First-principles data

| crystal | case | functional | remark | result |
|---|---|---|---|---|
| amorphous SiO2 with 4.1 OH per nm² | reaction O-H* + O-Pd(acac)* → (O)2Pd* + Hacac (later ligand exchange; following O-H* + Pd(acac)2 → O-Pd(acac)* + Hacac; the grafted Pd is bonded to one O and one OH of the surface), 1.45 nm² cell | transition-state theory on r2SCAN+rVV10 | this method missed its lab check on barriers; may be largely strain; one patch of a glass that a learned potential made; the products lie above the transition state | log10 of the rate constant of crossing the barrier in s⁻¹ (from the start of the path, 100 °C) -0.3; log10 of the rate constant of crossing the barrier in s⁻¹ (from the start of the path, 200 °C) 2.5; log10 of the rate constant of crossing the barrier in s⁻¹ (from the start of the path, 300 °C) 4.3; log10 of the rate constant of crossing the barrier in s⁻¹ (from the start of the path, 400 °C) 5.5 |
| amorphous Si3N4 surface terminated with 4.3 NH2 and 4.3 NH per nm² | etch step (*N)SiF3 + HF(g) + NH3(g) → *NH + NH3(g) + SiF4(g) (HF breaking the last Si-N back bond, with NH3 as the proton's relay; once the site has reacted with 2 HF), at the Si that starts bonded to F at 1.57, F at 1.58, F at 1.59 and N at 1.68 Å, whose 1.68 Å bond breaks, 1.16 nm² cell | transition-state theory on r2SCAN+rVV10 | this method missed its lab check on barriers; a higher saddle may lie on the way; a lower path may exist; its edge-sharing tetrahedra may be unusually reactive; one patch of a glass that a learned potential made; one site of one small amorphous model; the reference surface relaxed to a lower form; the surface is metastable, as it has a lower form | log10 of the rate constant of crossing the barrier in s⁻¹ (from the adsorbed state, 25 °C) -26.9; log10 of the rate constant of crossing the barrier in s⁻¹ (from the adsorbed state, 250 °C) -10.3; log10 of the rate constant of crossing the barrier in s⁻¹ (from the adsorbed state, 600 °C) -1.4 |